First-principles data

formula & symmetry & case & method & magnetization M [μB per atom] \\
\hline
(110)-oriented monoclinic BaRu2O8 surface & C2/m, #12 & 9.4 Å slab & DFT-HSE06 & 0.18 \\